TaMoIrCo5 in Amm2 (+2% biaxial strain in the (001) plane) was studied in PBE, where its V/N equals 12.7 A^3/atom.